First-principles data

compound  system  theory  remark  rhodium-oxygen distance in the activated complex (bond being broken) [Å]  magnitude of the TS imaginary frequency with the slab atoms held fixed [cm^-1]  net adsorbate charge at the transition state from Bader analysis [e]  zero-point energy correction to the forward activation energy [eV]
the reaction Rh(CH3C(O)CHC(CH2)O)(acac)* → Rh(acac)* + CH3C(O)CHC(CH2)O* on Rh(111)  acac: acetylacetonate  rev-vdW-DF2  DFT didn't follow the whole path  2.47  115  -0.62  -0.04